Calculated properties

At the one-shot HSE06 on r2SCAN+rVV10 orbitals and geometries level, an isolated TiO2(110) slab of 12 cation layers cleaved from bulk anatase (I41/amd) (nothing adsorbed on either face) (remark: not checked against measurements; these methods wrongly put other TiO2 phases below rutile) shows an energy relative to the bulk rutile (P42/mnm) phase of 231.4 meV per cation and an energy of the crystal that it was cut from relative to the bulk rutile (P42/mnm) phase of -90.5 meV per cation.